Calculated properties

WC gives Sc3HfN4 (Cmmm) a density of states within about 0.2 eV of the Fermi level of 0.145 states/eV per atom.

HSE06 predicts that tetragonal HfInSb (P4/nmm) has a density of states within about 0.2 eV of the Fermi level of 0.262 states/eV per atom, an elastic constant C11 of 89.52 GPa, an elastic constant C12 of 100.1 GPa, an elastic constant C13 of 49.23 GPa, an elastic constant C33 of 170.4 GPa and an elastic constant C44 of 37.71 GPa.

PBEsol gives orthorhombic CoHfZn (Cmcm) (+0.75% uniaxial strain along [100]) a density of states within about 0.2 eV of the Fermi level of 0.537 states/eV per atom, an energy relative to the unstrained cell of 0.406 meV/atom and a uniaxial stress, positive in tension of 1.208 GPa.

r2SCAN predicts that cubic CuLuPdSn (F-43m) (on the lattice of ScPdCuSn) has a density of states within about 0.2 eV of the Fermi level of 0.293 states/eV per atom and a mean Fermi velocity of 6.745 10⁵ m/s.

LDA gives tetragonal MnN2Sn (I-42d) (remark: not the ground state) a density of states within about 0.2 eV of the Fermi level of 0.228 states/eV per atom, a spin polarisation near the Fermi level of 51.80 % and a largest spin moment on one atom of 4.164 μB.

LDA predicts that trigonal PtSSnTe3 (P3m1) (+1% uniaxial strain along [11-20]) (remark: doubtful: it relaxed to a cell whose proportions differ from the given one's by over 8%) has a density of states within about 0.2 eV of the Fermi level of 0.454 states/eV per atom, an energy relative to the unstrained cell of 0.421 meV/atom and a uniaxial stress, positive in tension of 0.653 GPa.

LDA predicts that tetragonal RuW2 (P4/mmm) (on the lattice of Ta2Ru) has a density of states within about 0.2 eV of the Fermi level of 1.422 states/eV per atom.

HSE06 gives orthorhombic PtSi2V2 (Immm) a density of states within about 0.2 eV of the Fermi level of 0.314 states/eV per atom.

HSE06 gives tetragonal AsIn2N (P-4m2) a density of states within about 0.2 eV of the Fermi level of 0.078 states/eV per atom.

WC predicts that orthorhombic CaPt2Y (Amm2) has a density of states within about 0.2 eV of the Fermi level of 0.438 states/eV per atom and a mean Fermi velocity of 5.194 10⁵ m/s.

optB88-vdW predicts that monoclinic Al2CoNi3 (P2/m) has a density of states within about 0.2 eV of the Fermi level of 0.815 states/eV per atom, a spin polarisation near the Fermi level of -32.88 % and a largest spin moment on one atom of 1.229 μB.

AM05 gives orthorhombic CGaTi3 (Cmcm) a density of states within about 0.2 eV of the Fermi level of 0.699 states/eV per atom.

r2SCAN+rVV10 predicts that rhombohedral niobium indium carbide (R-3m) (on the lattice of Zr2InC) has a density of states within about 0.2 eV of the Fermi level of 0.601 states/eV per atom and a mean Fermi velocity of 3.891 10⁵ m/s.

HISS gives tetragonal AsLaRu2Si (I4mm) (+1% biaxial strain in the (001) plane) a density of states within about 0.2 eV of the Fermi level of 0.302 states/eV per atom, an energy relative to the unstrained cell of 3.858 meV/atom and a mean in-plane stress, positive in tension of 3.475 GPa.

HSE06 gives tetragonal Ga2LaPdZn (I-4m2) a density of states within about 0.2 eV of the Fermi level of 0.502 states/eV per atom.

PBEsol gives Zn2Si (Fm-3m) a density of states within about 0.2 eV of the Fermi level of 0.220 states/eV per atom, a mean Fermi velocity of 10.06 10⁵ m/s, a shear modulus (Hill average) of 24.33 GPa, a Young's modulus (Hill average) of 66.49 GPa, an elastic constant C11 of 105.7 GPa and an elastic constant C12 of 71.58 GPa.

rMGGAC gives orthorhombic Pt5Rh (Cmmm) (+1.5% biaxial strain in the (010) plane) a density of states within about 0.2 eV of the Fermi level of 1.774 states/eV per atom.

r2SCAN predicts that monoclinic Al2As2InN (Cm) (at 4 GPa) has a density of states within about 0.2 eV of the Fermi level of 0.042 states/eV per atom.

PBEsol gives rhombohedral rubidium hexafluorotungstate(V) (R-3) (remark: doubtful: the cells may be in different spin or electronic states, so their differences needn't come from the stated change) a density of states within about 0.2 eV of the Fermi level of 1.963 states/eV per atom.

r2SCAN+rVV10 predicts that cubic NiPSi (F-43m) has a density of states within about 0.2 eV of the Fermi level of 0.518 states/eV per atom, a mean Fermi velocity of 5.755 10⁵ m/s, a Drude plasma energy (mean over directions) of 6.107 eV and a resistivity times mean free path, ρλ (mean over directions) of 8.538 10⁻¹⁶ Ω m².

MS0 predicts that rhombohedral Au2PdZn2 (R-3m) (at 6 GPa) has a density of states within about 0.2 eV of the Fermi level of 0.200 states/eV per atom.

MS0 predicts that tetragonal BaGePtZn2 (I4mm) has a density of states within about 0.2 eV of the Fermi level of 0.416 states/eV per atom.

HISS gives orthorhombic GaMgRu (Pmmm) (+2.4% biaxial strain in the (100) plane) a density of states within about 0.2 eV of the Fermi level of 0.342 states/eV per atom, a mean Fermi velocity of 7.116 10⁵ m/s, an energy relative to the unstrained cell of 11.85 meV/atom and a mean in-plane stress, positive in tension of 4.198 GPa.

WC predicts that Nd2AuZnSi2 (P-6m2) has a density of states within about 0.2 eV of the Fermi level of 5.188 states/eV per atom, a spin polarisation near the Fermi level of 96.37 % and a largest spin moment on one atom of 3.305 μB.

HISS gives tetragonal BaCa3Zn2 (P4mm) (on the lattice of BaSr3Zn2) (remark: doubtful) a density of states within about 0.2 eV of the Fermi level of 0.907 states/eV per atom.

PBEsol predicts that V2CSi (Pmn21) has a density of states within about 0.2 eV of the Fermi level of 0.528 states/eV per atom, a shear modulus (Hill average) of 98.06 GPa, a Young's modulus (Hill average) of 249.8 GPa, a Poisson's ratio (Hill average) of 0.274, a longitudinal speed of sound in a polycrystal of 7.753 km/s and a transverse speed of sound in a polycrystal of 4.328 km/s.

r2SCAN gives ScZrZn2 (Fm-3m) a density of states within about 0.2 eV of the Fermi level of 0.839 states/eV per atom, a mean Fermi velocity of 2.680 10⁵ m/s, a Drude plasma energy (mean over directions) of 3.276 eV and a resistivity times mean free path, ρλ (mean over directions) of 14.71 10⁻¹⁶ Ω m².

TPSS predicts that Mg3GaN3 (P4/mmm) has a density of states within about 0.2 eV of the Fermi level of 0.316 states/eV per atom.

rMS-RPBEl gives HfSeTe (P3m1) (at 1.5 GPa) a density of states within about 0.2 eV of the Fermi level of 0.180 states/eV per atom and a mean Fermi velocity of 3.618 10⁵ m/s.

AM05 predicts that tetragonal tantalum(II) oxide (P4/nmm) has a density of states within about 0.2 eV of the Fermi level of 0.582 states/eV per atom and a mean Fermi velocity of 4.426 10⁵ m/s.

SG4 predicts that tetragonal Ni5PTe2 (I4/mmm) (on the lattice of Ni5AsTe2) has a density of states within about 0.2 eV of the Fermi level of 0.711 states/eV per atom.

PBEsol gives tetragonal GaTaTiZn (I-4m2) (on the lattice of ZrTiZnGa) a density of states within about 0.2 eV of the Fermi level of 0.612 states/eV per atom, a mean Fermi velocity of 4.055 10⁵ m/s, a Drude plasma energy (mean over directions) of 4.284 eV, a Drude plasma energy (in the basal plane) of 4.865 eV, a Drude plasma energy (along c) of 2.777 eV and a resistivity times mean free path, ρλ (mean over directions) of 12.39 10⁻¹⁶ Ω m².